Within r2SCAN+U, the P 2p3/2 photoelectron line of Ba₂VO₉P₂ (#15) is found to have a binding energy below the valence band edge of 133.70 eV.
V3S (P42/nbc) was studied in DFT (r2SCAN), where its thermal pressure coefficient along the a axis at 300 K equals 4.8 MPa/K, its b-axis thermal pressure coefficient at 300 K equals 4.8 MPa/K and its thermal pressure slope ∂P_th/∂T along c at 300 K equals 5.9 MPa/K.
Ag₃AsS₄ (#31) was studied in DFT (r2SCAN), where its phonon cut-off frequency ν_max equals 396 cm⁻¹, its frequency of the highest longitudinal optical (LO) mode at the Γ point equals 393 cm⁻¹, its mean phonon frequency equals 169 cm⁻¹, its Debye temperature θ_D from the average phonon frequency equals 325 K, its largest gap in the vibrational density of states (VDOS) equals 85 cm⁻¹ and its zero-point energy (ZPE) equals 31.5 meV per atom.
Within DFT (r2SCAN), AuAg₅F₄ (#8) is found to have a high-frequency relative permittivity of 5.94, a lattice contribution to the permittivity ε_latt of 4.91, a refractive index of 2.44, an optical birefringence of 0.342, a reflectance R (hν < E_g) of 0.175 and an electronic polarizability of 24.0 Å³ per formula unit.